Relaxed structures from a DFT study of these cases:
- C on O's site with added H near the interface of amorphous Al2O3 on amorphous InGa3Zn2O8
- C on O's site near the interface of amorphous Al2O3 on amorphous InGa3Zn2O8

They can include metastable forms and reference structures, such as a clean host or a free molecule. Learned potentials proposed many of the starting structures, and made any amorphous part.

A periodic cell (Al52CGa30HIn10O157Zn20, charge +4, net moment 1 μB), relaxed in r2SCAN:
271
Lattice="11 0 0 0 11 0 0 0 25.3497" pbc="T T T"
O 7.853 9.364 0.208
O 0.29 9.894 0.337
Ga 8.324 4.038 0.391
In 2.513 3.875 0.542
O 5.517 7.201 0.579
Zn 7.518 0.279 0.662
Zn 3.618 0.611 0.664
Ga 9.575 9.095 0.941
Ga 5.512 5.247 0.98
Ga 3.447 7.355 1.024
O 5.846 3.174 1.216
O 3.669 5.468 1.216
O 8.99 5.55 1.202
O 1.526 7.731 1.211
In 0.025 6.21 1.286
O 3.029 2.213 1.688
O 8.952 2.854 1.651
O 3.3 10.046 1.729
O 0.369 0.981 1.823
Zn 10.898 2.847 1.75
Zn 1.443 9.686 1.944
O 8.962 10.562 2.123
O 6.226 0.335 2.152
O 0.822 4.437 2.314
O 9.87 7.819 2.344
Ga 6.018 2.072 2.632
O 6.007 5.529 2.799
Zn 8.319 6.441 2.807
O 3.959 7.795 2.815
O 7.237 8.005 3.073
Ga 10.254 0.359 3.183
Zn 8.673 3.649 3.352
Ga 5.633 7.281 3.433
Ga 3.874 9.833 3.449
In 7.266 10.02 3.434
Ga 2.815 1.973 3.468
O 0.362 9.826 3.624
O 4.629 2.554 3.866
Zn 4.759 4.582 3.893
O 0.924 6.696 3.852
O 7.239 2.434 3.978
Ga 10.705 8.069 3.976
Ga 1.262 4.795 4.075
O 2.902 0.311 4.154
O 9.965 1.873 4.284
O 8.733 5.253 4.32
Zn 2.769 7.119 4.304
O 5.428 9.73 4.417
O 1.74 2.929 4.578
O 3.098 5.208 4.695
O 8.649 10.685 4.895
O 2.954 8.866 5.065
Zn 1.613 10.301 5.1
Ga 8.288 1.517 5.244
O 5.224 7.195 5.256
Ga 5.487 2.455 5.546
O 5.894 4.27 5.631
O 10.068 8.015 5.676
Zn 10.726 2.885 5.813
O 0.507 4.696 5.827
Ga 4.62 8.833 5.992
O 6.63 1.142 6.135
In 7.808 4.999 6.191
O 8.724 2.904 6.516
In 2.449 3.89 6.515
Zn 4.814 5.811 6.473
Zn 10.71 6.298 6.596
In 9.054 9.562 6.641
O 4.034 2.434 6.729
O 0.589 10.349 6.686
O 4.512 10.419 7.026
O 7.051 9.142 7.205
O 0.978 2.425 7.373
Ga 6.295 10.809 7.396
Zn 1.729 0.626 7.536
O 9.122 5.807 7.518
O 1.222 7.069 7.549
Ga 0.807 8.795 7.733
O 3.607 5.097 7.795
O 6.327 5.913 7.752
O 4.211 8.007 7.831
O 8.786 0.288 7.978
Ga 4.441 1.931 8.437
In 8.015 2.249 8.469
O 10.055 8.984 8.51
Zn 2.825 6.719 8.63
O 6.123 1.19 8.711
In 6.18 7.806 8.748
Ga 3.851 9.747 8.709
O 3.133 0.75 8.878
O 2.017 9.481 8.895
Ga 0.38 2.682 9.11
Ga 5.495 4.821 9.079
Zn 8.82 5.107 9.261
O 7.161 3.984 9.428
O 9.678 3.209 9.485
O 5.496 9.691 9.626
Ga 9.612 10.829 9.607
O 4.506 3.28 9.69
O 0.164 0.91 9.795
O 1.603 3.909 9.766
Ga 9.522 7.922 9.942
O 5.032 6.3 10.12
O 7.743 7.513 10.106
Zn 1.81 0.007 10.251
O 10.079 6.246 10.332
Zn 6.343 0.211 10.505
O 8.257 0.882 10.538
O 2.279 6.827 10.656
Ga 3.032 3.274 10.775
O 9.936 9.487 10.968
In 0.764 5.392 11.093
O 2.984 9.84 11.218
H 7.383 4.059 11.317
O 2.458 1.679 11.492
In 9.345 2.388 11.532
Ga 4.266 6.219 11.788
Zn 7.332 6.887 11.846
Ga 2.248 8.317 11.801
O 0.02 3.559 12.003
O 8.074 4.096 12.013
O 5.42 0.883 12.112
O 3.441 4.52 12.093
Zn 3.678 0.173 12.398
Ga 1.15 1.497 12.815
O 5.896 6.049 12.754
Ga 10.001 9.251 12.793
O 10.343 1.058 12.906
O 3.558 7.574 12.918
O 8.394 8.19 12.927
O 0.706 8.4 12.932
O 0.736 5.721 13.23
O 2.062 0.041 13.532
Ga 6.361 1.095 13.622
Al 0.288 4.105 13.711
O 7.924 2.104 13.771
Zn 3.954 4.008 13.821
Al 8.057 3.998 13.803
O 1.475 2.821 14.007
Al 0.801 7.148 14.216
O 7.872 5.755 14.33
Ga 7.395 8.837 14.298
O 9.699 3.973 14.44
O 9.677 10.045 14.442
O 6.759 10.476 14.381
Al 6.069 6.096 14.579
Ga 9.524 0.999 14.659
Al 3.81 7.631 14.727
C 5.974 3.705 14.771
O 4.281 5.762 14.87
O 5.804 7.867 14.862
O 10.417 7.499 15.237
Al 2.2 10.565 15.19
O 5.335 1.206 15.262
O 2.182 6.926 15.251
O 3.51 9.369 15.256
Al 8.897 6.64 15.512
O 3.243 3.538 15.619
Al 1.471 2.614 15.825
O 0.847 4.408 15.81
O 10.67 2.001 15.905
Al 2.613 5.267 15.868
O 2.579 1.149 15.974
O 5.846 3.582 15.958
O 8.158 8.251 15.957
Al 10.087 9.148 15.994
O 0.793 9.845 16.017
Al 6.562 0.145 16.138
O 8.364 0.47 16.08
Al 4.143 2.114 16.179
Al 10.052 3.82 16.27
O 6.564 6.056 16.464
O 8.287 3.215 16.63
O 9.221 5.459 16.747
Al 6.267 7.84 16.796
O 5.844 9.738 16.927
Al 4.127 9.389 16.962
Al 7.558 4.755 17.115
O 4.278 7.633 17.064
Al 8.313 1.645 17.378
O 2.677 5.367 17.609
O 6.67 1.214 17.709
O 2.938 10.365 17.695
O 1.598 2.644 17.783
Al 1.215 9.713 17.767
O 4.217 1.952 17.927
O 10.264 9.203 17.972
O 10.396 3.613 18.129
Al 2.617 1.113 18.248
Al 3.02 7.009 18.219
O 1.557 8.04 18.196
Al 1.338 4.411 18.41
O 0.857 0.299 18.501
O 6.776 8.021 18.471
O 9.405 1.059 18.574
Al 10.969 1.946 18.576
O 0.286 5.826 18.589
O 7.721 4.936 18.84
Al 9.635 5.155 18.923
Al 5.574 1.604 19.026
Al 10.907 7.522 18.966
O 9.172 6.962 19.208
Al 9.521 10.396 19.248
Al 7.459 6.695 19.37
O 4.496 8.96 19.496
Al 6.247 9.505 19.458
O 3.519 6.573 19.832
O 5.441 0.123 19.913
O 7.941 10.073 19.907
O 2.845 0.901 19.994
O 1.886 4.172 20.139
O 0.393 1.942 20.271
O 6.266 2.753 20.265
O 6.03 6.2 20.298
Al 1.116 0.202 20.452
Al 3.753 10.397 20.493
O 9.886 4.792 20.635
O 2.075 9.625 20.557
O 0.285 7.551 20.69
Al 4.844 7.596 20.664
O 10.465 10.387 20.708
Al 6.075 4.522 20.856
Al 2.931 5.367 20.927
O 6.37 8.611 21.138
Al 1.26 2.963 21.336
O 4.354 4.423 21.456
Al 0.056 5.943 21.505
Al 1.776 8.166 21.593
Al 7.686 9.654 21.667
Al 6.875 1.843 21.762
O 3.627 8.11 21.916
O 1.789 6.167 21.99
O 8.531 2.386 22.113
O 7.354 4.783 22.12
O 1.045 0.413 22.245
Al 9.142 4.233 22.177
O 3.965 10.92 22.334
O 6.886 0.125 22.393
O 2.632 2.487 22.424
O 0.191 3.815 22.448
O 9.096 9.132 22.639
Al 10.668 10.241 22.555
Al 4.131 3.315 22.812
O 9.822 6.044 22.785
O 5.721 2.536 22.898
Al 2.535 0.762 23.011
O 0.835 8.853 23.052
O 5.131 6.349 23.223
Al 5.38 10.774 23.397
Al 6.705 5.753 23.478
Al 9.312 7.546 23.536
Al 4.271 7.82 23.509
Al 8.954 1.869 23.769
O 5.505 9.095 23.949
O 10.114 0.554 23.979
O 7.647 7.154 23.995
O 9.349 3.675 24.142
Al 0.144 3.952 24.177
O 4.124 3.468 24.546
O 2.946 7.997 24.637
O 2.177 0.47 24.68
O 5.153 0.799 24.818
O 7.561 1.84 24.842
Al 5.771 2.529 24.819
Al 1.116 8.416 24.803
O 6.728 4.659 24.904
O 1.008 5.188 25.02
O 10.322 7.736 24.983
Al 6.64 8.224 25.022
O 0.637 2.586 25.167
Al 0.512 0.725 25.304

A periodic cell (Al52CGa30HIn10O157Zn20, charge +2, net moment 1 μB), relaxed in r2SCAN:
271
Lattice="11 0 0 0 11 0 0 0 25.3497" pbc="T T T"
O 7.856 9.353 0.202
O 0.296 9.888 0.326
Ga 8.335 4.03 0.401
In 2.512 3.865 0.534
O 5.539 7.212 0.617
Zn 7.521 0.267 0.652
Zn 3.616 0.596 0.658
Ga 9.579 9.082 0.931
Ga 5.515 5.248 0.976
Ga 3.449 7.358 1.02
O 5.84 3.151 1.216
O 3.67 5.469 1.181
O 9.001 5.541 1.214
O 1.525 7.725 1.194
In 0.033 6.202 1.268
O 3.032 2.201 1.686
O 8.956 2.845 1.663
Zn 10.903 2.839 1.746
O 3.297 10.029 1.723
O 0.362 0.97 1.819
Zn 1.437 9.678 1.947
O 6.237 0.322 2.142
O 8.973 10.548 2.121
O 0.837 4.43 2.296
O 9.882 7.809 2.333
Ga 6.023 2.055 2.638
O 5.997 5.512 2.799
Zn 8.336 6.415 2.834
O 3.949 7.779 2.816
O 7.252 7.982 3.087
Ga 10.258 0.345 3.198
Zn 8.684 3.6 3.387
Ga 5.632 7.274 3.418
In 7.274 10.004 3.427
Ga 2.825 1.963 3.471
Ga 3.86 9.81 3.454
O 0.375 9.815 3.637
O 0.946 6.692 3.832
O 4.639 2.53 3.879
Zn 4.78 4.563 3.923
O 7.244 2.389 3.99
Ga 10.715 8.054 3.972
O 2.882 0.294 4.138
Ga 1.273 4.787 4.066
O 9.96 1.857 4.305
O 8.712 5.214 4.34
Zn 2.781 7.112 4.344
O 5.434 9.707 4.387
O 1.746 2.925 4.566
O 3.103 5.196 4.692
O 8.656 10.654 4.895
O 2.975 8.869 5.072
O 5.215 7.182 5.241
Zn 1.629 10.302 5.151
Ga 8.279 1.475 5.281
Ga 5.487 2.421 5.575
O 5.894 4.245 5.645
O 10.008 7.946 5.636
O 0.497 4.693 5.8
Zn 10.685 2.903 5.853
Ga 4.664 8.835 6.002
O 6.625 1.103 6.159
In 7.794 4.977 6.23
O 8.716 2.866 6.544
In 2.435 3.87 6.519
Zn 4.802 5.821 6.481
Zn 10.697 6.278 6.615
In 9.021 9.493 6.636
O 4.033 2.443 6.739
O 0.525 10.29 6.679
O 4.538 10.425 7.007
O 7.01 9.092 7.187
O 0.945 2.476 7.405
O 1.249 7.044 7.504
Ga 6.314 10.786 7.484
O 9.138 5.727 7.55
Zn 1.498 0.602 7.692
O 3.591 5.094 7.786
O 6.308 5.926 7.757
O 4.199 8.012 7.831
Ga 0.784 8.749 7.76
O 8.701 0.229 7.981
Ga 4.396 1.922 8.454
In 7.998 2.241 8.527
O 10.015 8.889 8.469
O 6.094 1.214 8.74
Zn 2.819 6.71 8.688
Ga 3.823 9.77 8.668
O 3.102 0.718 8.849
In 6.148 7.796 8.807
O 1.99 9.474 8.895
Ga 5.434 4.814 9.066
Ga 0.349 2.732 9.164
Zn 8.763 5.1 9.327
O 7.106 3.985 9.392
O 0.215 0.859 9.584
O 9.639 3.191 9.559
O 5.503 9.744 9.571
Ga 9.6 10.842 9.593
O 4.444 3.28 9.699
O 1.576 3.933 9.839
Ga 9.478 7.931 9.979
O 4.898 6.294 10.079
O 7.703 7.499 10.167
Zn 1.836 0.017 10.296
O 10.009 6.242 10.374
O 8.256 0.894 10.519
Zn 6.319 0.239 10.558
O 2.146 6.856 10.642
Ga 3.018 3.303 10.859
O 9.997 9.518 10.901
In 0.689 5.393 11.159
O 2.992 9.834 11.238
O 2.441 1.664 11.473
H 7.264 4.088 11.454
In 9.262 2.352 11.684
Ga 4.297 6.211 11.822
Ga 2.211 8.316 11.817
Zn 7.499 6.905 12.019
O 10.953 3.529 12.061
O 8.015 4.107 12.069
O 5.441 0.92 12.163
O 3.472 4.521 12.173
Zn 3.725 0.148 12.447
O 5.923 6.074 12.722
O 10.415 0.818 12.782
Ga 1.167 1.447 12.828
O 8.41 8.448 12.846
Ga 10.059 9.501 12.77
O 3.56 7.584 12.883
O 0.672 8.446 12.951
O 0.656 5.735 13.256
O 2.125 0.036 13.563
Ga 6.367 1.234 13.701
O 8.104 1.981 13.662
Zn 4.377 3.99 13.796
Al 0.271 4.1 13.783
Al 7.998 4.096 13.884
O 1.424 2.768 14.005
O 7.983 5.976 14.184
Al 0.722 7.176 14.242
Ga 7.411 8.914 14.285
O 6.707 10.533 14.394
O 9.654 3.965 14.465
O 9.7 10.086 14.499
Al 6.109 6.07 14.567
Ga 9.515 0.989 14.693
C 6.159 3.847 14.742
Al 3.809 7.634 14.698
O 5.838 7.892 14.833
O 4.287 5.847 14.895
O 2.155 6.945 15.207
O 3.521 9.369 15.243
Al 2.216 10.586 15.233
O 5.365 1.277 15.337
O 10.371 7.487 15.322
O 3.255 3.549 15.579
Al 8.799 6.66 15.622
Al 1.559 2.603 15.809
O 0.842 4.389 15.754
Al 2.658 5.274 15.778
O 10.683 1.971 15.901
O 8.161 8.358 15.982
Al 10.072 9.151 16.015
O 0.808 9.807 16.025
Al 6.547 0.161 16.148
O 8.351 0.427 16.124
O 2.538 1.113 16.091
O 5.925 3.716 16.136
Al 4.516 2.518 16.263
Al 10.047 3.778 16.263
O 6.761 6.161 16.397
O 8.348 3.135 16.661
Al 6.315 7.904 16.749
O 9.189 5.388 16.768
Al 4.139 9.38 16.928
O 5.843 9.757 16.946
Al 7.404 4.601 17.028
O 4.3 7.635 17.066
Al 8.318 1.595 17.413
O 2.655 5.369 17.545
O 2.97 10.317 17.725
O 6.675 1.201 17.763
O 1.609 2.666 17.774
Al 1.242 9.7 17.762
O 4.259 2.071 17.949
O 10.263 9.189 17.993
Al 2.664 1.129 18.084
O 10.43 3.604 18.119
Al 3.015 6.993 18.161
O 1.553 8.023 18.189
Al 1.326 4.411 18.365
O 0.863 0.284 18.474
Al 0.005 1.934 18.533
O 6.754 8.033 18.464
O 9.429 1.051 18.601
O 0.275 5.824 18.596
O 7.62 4.887 18.776
Al 9.591 5.134 18.807
Al 10.876 7.525 18.909
Al 5.568 1.623 19.049
O 9.133 6.927 19.126
Al 9.539 10.39 19.25
Al 7.423 6.649 19.269
O 4.506 8.983 19.511
Al 6.252 9.516 19.452
O 3.535 6.569 19.779
O 5.46 0.141 19.939
O 2.862 0.909 19.899
O 7.955 10.063 19.91
O 1.891 4.173 20.109
O 0.406 1.938 20.243
O 6.265 2.76 20.291
O 6.043 6.221 20.306
Al 1.142 0.22 20.402
Al 3.757 10.427 20.438
O 9.841 4.797 20.57
O 0.227 7.612 20.645
Al 4.843 7.609 20.629
O 2.091 9.635 20.553
O 10.483 10.398 20.705
Al 6.092 4.535 20.826
Al 2.926 5.378 20.878
O 6.351 8.634 21.159
Al 1.26 2.97 21.297
Al 0 5.985 21.387
O 4.359 4.454 21.451
Al 1.76 8.164 21.551
Al 7.688 9.652 21.661
Al 6.869 1.84 21.765
O 1.734 6.177 21.898
O 3.615 8.041 21.904
O 8.528 2.382 22.111
Al 9.155 4.221 22.129
O 7.356 4.772 22.117
O 1.062 0.422 22.218
O 3.965 10.923 22.316
O 6.895 0.125 22.407
O 2.635 2.503 22.405
O 0.146 3.761 22.421
Al 10.688 10.248 22.523
O 9.103 9.135 22.633
O 9.826 6.046 22.733
Al 4.136 3.333 22.799
O 5.718 2.533 22.906
Al 2.542 0.774 22.991
O 0.841 8.851 23.034
O 5.133 6.322 23.306
Al 5.377 10.759 23.379
Al 6.72 5.735 23.479
Al 9.322 7.541 23.506
Al 4.269 7.803 23.494
Al 8.957 1.873 23.763
O 5.499 9.081 23.944
O 10.125 0.561 23.971
O 7.66 7.143 23.987
Al 0.144 3.94 24.148
O 9.35 3.672 24.152
O 4.118 3.451 24.54
O 2.951 7.999 24.63
O 2.18 0.475 24.664
O 5.154 0.776 24.812
O 7.564 1.831 24.841
Al 5.764 2.508 24.817
Al 1.12 8.413 24.784
O 6.741 4.656 24.921
O 1.009 5.177 24.992
O 10.327 7.727 24.963
Al 6.642 8.21 25.011
O 0.643 2.585 25.163
Al 0.514 0.722 25.293

A periodic cell (Al52CGa30HIn10O157Zn20, charge +4, net moment 1 μB), relaxed in r2SCAN:
271
Lattice="11 0 0 0 11 0 0 0 25.3497" pbc="T T T"
O 7.844 9.349 0.192
O 0.26 9.85 0.337
Ga 8.26 4.02 0.362
O 5.431 7.136 0.381
In 2.484 3.836 0.547
Zn 7.525 0.259 0.67
Zn 3.591 0.573 0.661
Ga 9.55 9.056 0.939
Ga 5.483 5.233 0.953
Ga 3.375 7.306 1.025
O 5.9 3.186 1.214
O 3.639 5.428 1.218
O 8.912 5.543 1.159
O 1.471 7.686 1.204
In 10.964 6.169 1.283
O 8.935 2.853 1.625
O 3.033 2.188 1.69
O 3.264 10.032 1.747
O 0.343 0.948 1.818
Zn 10.878 2.812 1.754
Zn 1.416 9.636 1.945
O 8.956 10.532 2.117
O 6.236 0.334 2.152
O 0.777 4.416 2.326
O 9.844 7.778 2.343
Ga 6.031 2.066 2.631
O 5.986 5.555 2.76
Zn 8.262 6.422 2.789
O 3.93 7.766 2.789
O 7.185 8.017 2.943
Ga 10.245 0.316 3.199
Zn 8.677 3.626 3.338
Ga 5.607 7.305 3.425
In 7.268 10.01 3.438
Ga 2.827 1.959 3.476
Ga 3.842 9.833 3.466
O 0.356 9.786 3.631
O 4.643 2.547 3.859
Zn 4.769 4.576 3.872
O 0.938 6.689 3.86
O 7.246 2.416 3.989
Ga 10.685 8.03 3.977
Ga 1.269 4.795 4.075
O 2.871 0.305 4.176
O 9.965 1.865 4.269
O 8.727 5.241 4.288
Zn 2.769 7.123 4.343
O 5.425 9.709 4.382
O 1.751 2.934 4.565
O 3.117 5.206 4.702
O 8.683 10.664 4.877
O 2.977 8.877 5.073
Zn 1.594 10.284 5.139
O 5.246 7.217 5.245
Ga 8.303 1.49 5.256
Ga 5.544 2.446 5.532
O 5.934 4.278 5.587
O 9.982 7.933 5.642
Zn 10.766 2.858 5.779
O 0.521 4.684 5.829
Ga 4.66 8.863 6.006
O 6.659 1.109 6.141
In 7.839 4.993 6.175
Zn 4.843 5.806 6.415
O 8.74 2.884 6.531
In 2.46 3.871 6.516
Zn 10.724 6.288 6.602
In 9.095 9.534 6.646
O 4.1 2.501 6.72
O 0.465 10.283 6.656
O 4.578 10.47 7.003
O 7.082 9.103 7.191
O 0.98 2.401 7.347
O 9.147 5.747 7.525
O 1.272 7.08 7.476
Ga 6.364 10.79 7.475
Zn 1.568 0.541 7.674
O 3.63 5.133 7.774
O 6.325 5.889 7.75
O 4.243 8.061 7.828
Ga 0.785 8.766 7.769
O 8.756 0.235 8.007
Ga 4.479 1.947 8.413
In 8.089 2.235 8.486
O 10.052 8.926 8.544
Zn 2.855 6.79 8.627
O 6.179 1.269 8.715
Ga 3.88 9.821 8.67
In 6.216 7.801 8.79
O 2.016 9.633 8.777
O 3.177 0.792 8.871
Ga 5.302 4.909 9
Ga 0.352 2.745 9.066
Zn 8.856 5.232 9.327
O 9.666 3.285 9.501
O 7.109 4.079 9.483
O 5.592 9.772 9.517
O 0.214 0.918 9.647
O 4.521 3.315 9.673
O 1.586 3.968 9.672
Ga 9.621 10.874 9.65
Ga 9.483 7.939 10.02
O 4.874 6.377 10.05
O 7.757 7.301 10.136
Zn 1.872 0.136 10.286
O 10.123 6.288 10.431
Zn 6.414 0.246 10.512
O 8.309 1.017 10.513
H 7.154 3.931 10.458
O 2.126 7.016 10.525
Ga 3.009 3.353 10.699
O 9.848 9.54 10.993
In 0.859 5.444 11.112
O 2.987 9.9 11.186
O 2.511 1.765 11.472
In 9.321 2.559 11.63
Ga 4.298 6.292 11.798
Ga 2.194 8.393 11.757
O 0.184 3.569 12.048
O 8.123 4.286 12.025
O 3.232 4.701 11.962
Zn 7.639 6.414 11.956
O 5.504 0.681 12.139
Zn 3.711 0.18 12.427
O 5.87 6.122 12.712
Ga 1.187 1.676 12.794
Ga 9.949 9.279 12.832
O 10.428 1.139 12.871
O 3.496 7.637 12.867
O 8.383 8.195 12.949
O 0.697 8.516 12.941
O 0.778 5.84 13.236
O 2.113 0.222 13.556
Ga 6.394 1.187 13.64
O 8.063 2.103 13.644
C 5.391 3.188 13.741
Zn 3.482 3.963 13.758
Al 8.129 4.031 13.786
Al 0.391 4.229 13.756
O 1.694 2.986 14.021
O 6.195 3.971 14.211
Al 0.825 7.263 14.229
Ga 7.271 8.862 14.244
O 7.847 5.8 14.297
O 9.779 4.08 14.385
Al 5.972 6.008 14.528
O 9.691 10.132 14.463
O 6.759 10.561 14.479
Ga 9.543 1.075 14.612
Al 3.791 7.69 14.668
O 4.153 5.785 14.783
O 5.727 7.85 14.819
O 10.403 7.596 15.21
O 3.552 9.488 15.169
Al 2.199 10.652 15.186
O 2.174 7.078 15.302
O 5.471 1.442 15.418
Al 8.895 6.71 15.41
O 10.744 2.118 15.797
O 0.883 4.514 15.8
Al 1.512 2.749 15.9
O 3.296 3.631 15.853
O 8.03 8.218 15.905
Al 2.711 5.437 15.963
Al 10.132 9.232 15.989
O 0.848 9.863 16.017
O 8.444 0.662 16.102
O 2.564 1.212 16.077
Al 6.682 0.275 16.235
Al 10.028 3.893 16.179
Al 4.132 2.149 16.273
O 8.054 3.311 16.274
O 6.396 5.949 16.394
O 9.21 5.516 16.657
Al 6.253 7.79 16.723
Al 4.19 9.48 16.839
Al 7.564 4.818 17.001
O 4.322 7.73 17.026
O 5.896 9.845 17.001
Al 8.429 1.908 17.404
O 2.838 5.559 17.718
O 2.967 10.309 17.71
O 6.788 1.353 17.796
Al 1.221 9.66 17.785
O 1.51 2.774 17.872
O 10.267 9.193 17.906
O 4.209 1.93 18.012
O 9.878 3.342 17.997
Al 2.611 1.062 18.272
O 1.568 7.977 18.261
O 6.778 7.921 18.405
O 0.886 0.312 18.462
O 9.409 0.965 18.548
Al 1.674 4.494 18.53
O 0.268 5.539 18.542
Al 3.257 7.251 18.455
Al 10.918 1.931 18.585
O 7.701 4.873 18.743
Al 9.59 4.975 18.936
Al 10.976 7.3 18.952
Al 5.6 1.516 19.054
O 9.218 6.832 19.172
Al 9.47 10.323 19.185
Al 7.481 6.615 19.306
Al 6.178 9.371 19.376
O 4.419 8.723 19.496
O 7.891 9.977 19.839
O 5.353 10.967 19.825
O 2.81 0.828 20.026
O 3.543 6.505 20.039
O 0.368 1.941 20.276
O 6.244 2.673 20.315
O 1.971 4.17 20.266
O 6.079 6.118 20.27
Al 1.073 0.164 20.425
O 1.987 9.56 20.512
Al 3.698 10.261 20.497
O 9.854 4.662 20.653
O 0.35 7.322 20.675
O 10.42 10.342 20.665
Al 6.058 4.452 20.84
Al 4.905 7.46 20.92
Al 2.971 5.34 21.145
O 6.344 8.574 21.122
Al 1.278 2.904 21.357
O 4.391 4.347 21.559
Al 0.111 5.76 21.599
Al 1.744 8.109 21.603
Al 7.662 9.622 21.6
Al 6.894 1.81 21.787
O 3.564 8.27 21.956
O 8.535 2.362 22.129
O 7.295 4.729 22.133
O 1.001 0.365 22.224
Al 9.054 4.223 22.196
O 1.822 6.154 22.172
O 3.955 10.91 22.332
O 6.883 0.09 22.354
O 2.617 2.405 22.455
O 0.294 3.886 22.454
Al 10.623 10.195 22.516
O 9.061 9.095 22.598
Al 4.132 3.178 22.839
O 9.772 5.988 22.771
O 5.151 6.558 22.844
O 5.719 2.423 22.938
Al 2.496 0.677 23.002
O 0.771 8.81 23.034
Al 6.623 5.792 23.407
Al 5.378 10.808 23.385
Al 9.282 7.513 23.5
Al 4.231 7.917 23.53
Al 8.956 1.842 23.781
O 7.603 7.151 23.95
O 10.094 0.516 23.98
O 5.489 9.139 23.966
O 9.344 3.654 24.121
Al 0.135 3.929 24.184
O 4.12 3.443 24.557
O 2.899 7.98 24.648
O 2.148 0.409 24.676
O 7.56 1.828 24.848
Al 5.767 2.499 24.839
O 6.652 4.673 24.829
Al 1.062 8.377 24.79
O 5.145 0.778 24.852
O 0.981 5.158 25.046
O 10.277 7.697 24.964
Al 6.627 8.229 24.996
O 0.622 2.547 25.153
Al 0.486 0.679 25.305
